At the TASK level, In2Ga2Al3P7 in R3m, rhombohedral shows a reciprocal of the direction-averaged inverse hole effective mass of 0.372 m_e and a median optical transition energy of 5.700 eV. At the PBEsol level, CaAu2SiS4 in I222, orthorhombic (remark: doubtful: it relaxed to a cell whose proportions differ from the given one's by over 8%) shows a reciprocal of the direction-averaged inverse hole effective mass of 0.450 m_e. According to LDA, Rb2Pt3S4 in Fmmm (-3% biaxial strain in the (001) plane) (remark: doubtful) has a reciprocal of the direction-averaged inverse hole effective mass of 1.619 m_e. At the PBEsol level, Ga2Al2P3Sb in Cm, monoclinic shows a reciprocal of the direction-averaged inverse hole effective mass of 0.221 m_e, a G_H of 42.67 GPa, a polycrystalline Young's modulus (Hill) of 107.7 GPa, a ν_VRH of 0.262 and a H_V (empirical estimate) of 6.443 GPa. At the rVV10 level, C2H8ZnN2O4Te2 in P2_1/c, monoclinic (at 8 GPa) (remark: doubtful: the cell isn't fully relaxed) shows a reciprocal of the direction-averaged inverse hole effective mass of 0.843 m_e. At the r²SCAN+D3(BJ)-ATM level, tetragonal Lu2Ge2O7 (remark: doubtful) shows a reciprocal of the direction-averaged inverse hole effective mass of 2.492 m_e. According to mBJ, Ca2GeSe4 in Cmmm has a reciprocal of the direction-averaged inverse hole effective mass of 0.473 m_e and a median optical transition energy of 5.484 eV. At the rVV10 level, C4H11NO2S in Pmn2_1, orthorhombic shows a reciprocal of the direction-averaged inverse hole effective mass of 1.431 m_e. According to r²SCAN+rVV10, C2H4O2SSe in Pc, monoclinic has a reciprocal of the direction-averaged inverse hole effective mass of 1.688 m_e. According to PBEsol+D3(BJ), MgAlInS2Te2 in C2, monoclinic (in the unit cell of CdAlInS2Te2) has a reciprocal of the direction-averaged inverse hole effective mass of 0.354 m_e. According to SCAN+rVV10, ZrMo2O8 in P-3m1, trigonal has a reciprocal of the direction-averaged inverse hole effective mass of 3.009 m_e. At the LDA level, MoH3F3 in R3m shows a reciprocal of the direction-averaged inverse hole effective mass of 1.458 m_e. According to PBEsol, Mg3Zn3S5Se in P1, triclinic (-2.4% axial strain in the [100] direction) has a reciprocal of the direction-averaged inverse hole effective mass of 0.548 m_e, an energy relative to the unstrained structure of 2.472 meV atom⁻¹ and a tension-positive uniaxial stress of -1.460 GPa. According to SCAN, KLaSn2O6 in P4/mmm, tetragonal (+2.4% axial strain in the [100] direction) (remark: doubtful) has a reciprocal of the direction-averaged inverse hole effective mass of 1.805 m_e. According to r2SCAN, InSbSe2 in C2/m, monoclinic has a reciprocal of the direction-averaged inverse hole effective mass of 0.332 m_e. At the PBEsol level, weberite Na2NiCrF7 ((001) in-plane biaxial strain of -0.5%) (remark: doubtful) shows a reciprocal of the direction-averaged inverse hole effective mass of 5.996 m_e.